First-principles data

With r²SCAN with HSE06 band edges, we obtain for Er on Cd's site in Cd2B2O5 (P-1) (site 2i at 0.25 0.78 0.63) (remark: 4f levels left out) a (0/+1) charge transition level above the VBM of 4.28 eV and a (0/+1) charge transition level below the CBM of 0.08 eV.
With HSE06 hybrid DFT, we obtain for N substituting for Sb in KSb (P2$_{1}$/c, #14) (4e Wyckoff site, (x, y, z) = (0.32, 0.6, 0.29)) a (0/+1) charge transition level above the VBM of 0.34 eV and a (0/+1) charge transition level below the CBM of 0.89 eV.
With r²SCAN with HSE06 band edges, we obtain for an O vacancy in RbOH·H$_{2}$O (Cmc2$_{1}$, #36) (4a (0, 0.47, 0.1)) (remark: further charges may be stable) a (0/+2) charge transition level above the VBM of 3.01 eV and a (0/+2) charge transition level below the CBM of 3.13 eV.
With r²SCAN+rVV10 with HSE06 band edges, we obtain for a B vacancy in hexagonal BN (remark: The perfect crystal gains by a distortion that a defect or a carrier set off in another calculation, so it is probably unstable at 0 K, and these numbers are for the undistorted form) a (+1/+2) charge transition level above the VBM of 0.19 eV, a (+1/+2) charge transition level below the CBM of 4.68 eV, a (0/+1) charge transition level above the VBM of 1.38 eV, a (0/+1) charge transition level below the CBM of 3.50 eV, a (−1/0) charge transition level above the VBM of 1.62 eV and a (−1/0) charge transition level below the CBM of 3.25 eV.
With r²SCAN+rVV10 with HSE06 band edges, we obtain for N substituting for O in Te$_{2}$SeO$_{7}$ (Pmn2$_{1}$, #31) (Wyckoff position 4b at (0.16, 0.43, 0.24)) a (+2/+3) charge transition level above the VBM of 0.90 eV and a (+2/+3) charge transition level below the CBM of 3.65 eV.
Calculations on Sb on Sn's site in Ag2SnSeS2 (Cmc21) with HSE06 hybrid DFT (remark: further charges may be stable) yield a (−1/+1) charge transition level above the VBM of 0.58 eV and a (−1/+1) charge transition level below the CBM of 0.46 eV.
Calculations on Nb on Ti's site in CaTiSiO5 (C2/c) with DD-RSH-CAM (remark: further charges may be stable) yield a (0/+1) charge transition level above the VBM of 4.70 eV and a (0/+1) charge transition level below the CBM of 1.65 eV.
Calculations on H vacancy in C10H16N2O7 (P1) (site 1a at 0.67 0.71 0.48) with HSE06 hybrid DFT yield a (−1/+1) charge transition level above the VBM of 1.48 eV and a (−1/+1) charge transition level below the CBM of 2.66 eV.
Calculations on Sr on Ag's site in Ag2CdSiTe4 (I-42m) with HSE06 hybrid DFT yield a (0/+1) charge transition level above the VBM of 1.10 eV and a (0/+1) charge transition level below the CBM of 0.01 eV.
Calculations on F substituting for S in Mg$_{2}$TeS (P3m1, #156) with r²SCAN+rVV10 with HSE06 band edges yield a (0/+1) charge transition level above the VBM of 1.98 eV, a (0/+1) charge transition level below the CBM of 0.42 eV, a (−1/0) charge transition level above the VBM of 2.05 eV and a (−1/0) charge transition level below the CBM of 0.35 eV.
With HSE06 hybrid DFT, we obtain for interstitial Cl in Ba5Re3O15Cl (P63cm) a (0/+1) charge transition level above the VBM of 1.59 eV, a (0/+1) charge transition level below the CBM of 2.51 eV, a (−1/0) charge transition level above the VBM of 1.81 eV and a (−1/0) charge transition level below the CBM of 2.29 eV.
Calculations on an O vacancy in Mg$_{2}$HfO$_{4}$ (C2/m, #12) (Wyckoff site 4i, x = 0.16, y = 0, z = 0.32) with DD-RSH-CAM (remark: further charges may be stable) yield a (+1/+2) charge transition level above the VBM of 4.44 eV, a (+1/+2) charge transition level below the CBM of 2.99 eV, a (0/+1) charge transition level above the VBM of 5.24 eV and a (0/+1) charge transition level below the CBM of 2.19 eV.
With r²SCAN+rVV10 with HSE06 band edges, we obtain for F substituting for Te in 3R-MoTe$_{2}$ (3a (0, 0, 0.25)) a (0/+1) charge transition level above the VBM of 0.78 eV, a (0/+1) charge transition level below the CBM of 0.46 eV, a (−1/0) charge transition level above the VBM of 1.22 eV and a (−1/0) charge transition level below the CBM of 0.02 eV.
With r²SCAN with HSE06 band edges, we obtain for a Se vacancy in SrAgScSe$_{3}$ (Pnma, #62) (4c site (0.12, 0.25, 0.87)) (remark: further charges may be stable) a (0/+2) charge transition level above the VBM of 0.23 eV and a (0/+2) charge transition level below the CBM of 1.46 eV.
With HSE06 hybrid DFT, we obtain for Mo substituting for vanadium in AgZnVO$_{4}$ (I$\bar{4}$, #82) (remark: further charges may be stable) a (0/+1) charge transition level above the VBM of 3.03 eV and a (0/+1) charge transition level below the CBM of 0.74 eV.
With r²SCAN+rVV10 with HSE06 band edges, we obtain for a Pb interstitial in rock salt PbSe (remark: further charges may be stable) a (+1/+2) charge transition level above the VBM of 0.72 eV, a (+1/+2) charge transition level below the CBM of 0.00 eV, a (0/+1) charge transition level above the VBM of 0.72 eV and a (0/+1) charge transition level below the CBM of 0.00 eV.